{"compound": "ordered W₀.₇₅Mo₀.₂₅S₂", "space_group": "Pm, monoclinic", "system": "ultrathin sheet, 2 ML", "method": "r2SCAN+D3(BJ)", "mean nearest-neighbour distance [Å]": 2.403, "out-of-plane distance between the outermost atoms [Å]": 9.325, "mean layer spacing [Å]": 6.203}
{"compound": "Nb₂Rh(100) surface", "space_group": "I4/mcm, tetragonal", "system": "6.2 Å slab", "method": "DFT (PBEsol)", "density of states within about 0.2 eV of the Fermi energy [states/eV per atom]": 1.379}
{"compound": "MnC₂O₆", "space_group": "R3̄, rhombohedral", "system": "ultrathin sheet, 2 ML", "method": "HISS", "conduction band minimum below the vacuum level [eV]": 5.89}
{"compound": "ordered Ba₀.₅Sr₀.₅", "space_group": "P6₃/mmc, hexagonal", "system": "substitutional K impurity at the Ba site, sublattice concentration 1/18", "method": "HSEsol", "density of states within about 0.4 eV of the Fermi energy [states/eV per atom]": 1.189}